1. Ba5Cd2Sb4O2 [C2/m, monoclinic], p-type conduction: HSE06 with spin–orbit coupling thermopower at 300 K for a doping level of 1e+18 cm⁻³ 438 μV/K, thermopower at 300 K for a doping level of 1e+19 cm⁻³ 246 μV/K, thermopower at 300 K for a doping level of 1e+20 cm⁻³ 90 μV/K, thermopower at 300 K for a doping level of 1e+21 cm⁻³ 25 μV/K